A free-standing 2D crystal of SnPb<sub>2</sub>Ge<sub>3</sub>Se<sub>6</sub> was studied in GGA-PBE, where its ΔE<sub>mix</sub> vs. isostructural 2D SnGeSe<sub>2</sub> and 2D PbGeSe<sub>2</sub> equals -0.303 meV atom⁻¹.